Simulation summary

Within r²SCAN, intermetallic Sc2CuAg in P4/mmm is found to have a mean Bader atomic volume of scandium of 11.9 Å3, a mean Bader atomic volume of copper of 23.6 Å3 and a mean Bader atomic volume of silver of 26.7 Å3.
Within r²SCAN, lithium uranium vanadium oxide (Li2U3V2O15) in I41/amd is found to have a VB1–VB2 splitting of 0.00 eV.
Ca6PS4 in Cmcm was studied in r²SCAN, where its V/N equals 24 Å3/atom.
Within r²SCAN, CaBi2O4 in Imma is found to have an elastic tensor component C11 of 154 GPa, an elastic tensor component C12 of 97.5 GPa, an elastic tensor component C13 of 87.0 GPa, an elastic tensor component C22 of 129 GPa, an elastic tensor component C23 of 97.7 GPa and an elastic tensor component C33 of 149 GPa.
Within r2SCAN+rVV10, La4RhPtBr2 in P2/m is found to have a 5d-projected electron count per Pt site in the occupied bands of 8.8, an occupied Pt 5d band centre relative to EF of -4.13 eV, a 4p-projected electron count per Br site in the occupied bands of 5.4 and an occupied Br 4p band centre relative to EF of -5.92 eV.
intermetallic Sr3Mg2Sn9 in Immm was studied in r²SCAN, where its interband ε2 at 0.5 eV equals 85, its interband ε2 at 0.75 eV equals 53, its interband ε2 at 1 eV equals 41, its interband ε2 at 1.25 eV equals 39, its interband ε2 at 1.5 eV equals 28 and its interband ε2 at 2 eV equals 21.
intermetallic Pd7Pt2 in P-31m was studied in r²SCAN, where its density of electronic states at εF equals 1.48 per eV per atom.
Within r2SCAN shifted to the HSE06 gap, sodium lithium gallium phosphide (Na2LiGaP2) in Ibam is found to have a long-wavelength index of refraction of 2.65, a high-frequency dielectric constant ε∞ of 7.02, a n at 589 nm of 2.95, a Δn(λ → ∞) of 0.182, an optical birefringence at 589 nm of 0.251 and an energy at which direct absorption first reaches 1 per micrometre of 2.63 eV.
Within r2SCAN+rVV10, Ba6Bi2SbN in P21/c is found to have a VB1–VB2 splitting of 0.00 eV.
Within r²SCAN, Cs3SmSb2O6 in P-3m1 is found to have a closest Sb–O contact distance of 1.94 angstrom, a closest Sm–O contact distance of 2.35 angstrom and a closest Cs–O contact distance of 3.16 angstrom.
intermetallic Sc4Zn3In in R-3m was studied in r²SCAN, where its C_abs/V of a small sphere in water (400–700 nm) equals 16 μm²/μm³ and its C_abs/V of a small sphere in water (700–1350 nm) equals 4.6 μm²/μm³.
Within HSE06, AlGeBr5 in Cc is found to have a calculated minimum direct band gap of 3.65 eV and a calculated energy gap including spin-orbit interaction of 3.58 eV.
Within r2SCAN+U, strontium iron ruthenium oxide (Sr10FeRu4O20) in I4/m is found to have an elastic tensor component C16 of 22.2 GPa.
intermetallic SrRh3Zn2 in P6/mmm was studied in r²SCAN, where its formation enthalpy equals -0.4 eV/atom.
PbZn2(BO3)2 in Pccn was studied in r²SCAN, where its VB1–VB2 splitting equals 0.00 eV.
The 99Ru Mössbauer effect in nickel ruthenium phosphide (NiRu3P4) in Pm was studied in r²SCAN, where its average Mössbauer isomer shift (IS) referenced to ruthenium metal equals -0.42 mm/s.
intermetallic RhInSn in I4/mmm was studied in r²SCAN, where its resistivity–mean free path product along the worst axis equals 19.2 ×10⁻¹⁶ Ω m².
Ti6CuGa5 in Cmmm was studied in r²SCAN, where its closest Ti–Ga contact distance equals 2.71 angstrom and its closest Cu–Ga contact distance equals 2.72 angstrom.
La2Ga5Al in Amm2 was studied in r²SCAN, where its unscreened free-carrier plasma energy ħω_p equals 3.75 eV, its lowest unscreened intraband plasma energy over electric-field directions equals 2.80 eV, its energy of the lowest plasmon mode equals 13.23 eV, its localized surface plasmon resonance quality factor −ε1/ε2 at 633 nm equals 0.40, its αs (opaque sample) equals 37 % and its daylight transmission at 10 nm thickness equals 19 %.
barium indium oxide (Ba4InO) in Cmcm was studied in r2SCAN+rVV10, where its indium site moment equals -0.06 μ_B.
La6RhPt5 in C2/m was studied in r²SCAN, where its colour parameter L* equals 79, its a* value equals 12, its CIE b* equals 18 and its colour coordinate C* (CIELAB) equals 21.
C9H12Cl2CuN4 in P-1 was studied in r2SCAN+rVV10, where its depth of the opposite-spin VBM below the overall VBM equals 0.28 eV and its opposite-spin conduction band edge above the CBM equals 1.88 eV.
intermetallic Fe3Co2Ga3 in R3m was studied in r²SCAN, where its mean Bader atomic volume of iron equals 11.6 Å3, its mean Bader atomic volume of cobalt equals 12.3 Å3 and its mean Bader atomic volume of gallium equals 12.5 Å3.
intermetallic Hf3Au4Sn4 in I-42m was studied in r²SCAN, where its 5d-projected electron count per Hf site in the occupied bands equals 3.0, its band center ε_5d − E_VBM of occupied Hf states equals -2.72 eV, its 5d-projected electron count per Au site in the occupied bands equals 9.4, its band center ε_5d − E_VBM of occupied Au states equals -5.76 eV, its 5s-projected electron count per Sn site in the occupied bands equals 1.5 and its band center ε_5s − E_VBM of occupied Sn states equals -7.66 eV.
Within r²SCAN, intermetallic ScZrAl in P4/nmm is found to have an interband ε2 at 3 eV of 13 and an interband ε2 at 5 eV of 6.7.
intermetallic Y2InSn in Amm2 was studied in r²SCAN, where its modulus of elasticity in shear equals 39.9 GPa, its Young modulus equals 99.8 GPa, its Poisson's coefficient ν equals 0.25, its ρ equals 6.12 g/cc, its B equals 66.5 GPa and its universal anisotropy factor AU equals 0.80.
Within r2SCAN+rVV10, Ca5Al2Sb6 in Pbam is found to have a V/N of 29 Å3/atom.
Sr5Cr3O12Cl in P63 was studied in r2SCAN+U, where its chromium site moment equals 0.77 μ_B.
Hg3Se2Br2 in C2/m was studied in r2SCAN+rVV10, where its mh* along b equals 0.73 m_e, its hole effective mass at 3° from the normal to the bc plane equals 0.92 m_e and its m* of holes at 3° from the c-axis equals 6.3 m_e.
Within HSE06, Ca6AsN2Br3 in C2/m is found to have a calculated bandgap of 2.9 eV.
Within r2SCAN + SOC, barium platinum rhodium oxide (BaPtRhO6) in P312 is found to have a MAE per unit volume of 9.62 MJ/m³ and a magnetocrystalline anisotropy energy of 8.2 meV per magnetic atom.
Within r²SCAN, Ti3C2 MXene in P63/mmc is found to have a 3d-projected electron count per Ti site in the occupied bands of 2.8, an occupied Ti 3d band centre relative to EF of -2.79 eV, a 2p-projected electron count per C site in the occupied bands of 3.4 and an occupied C 2p band centre relative to EF of -3.71 eV.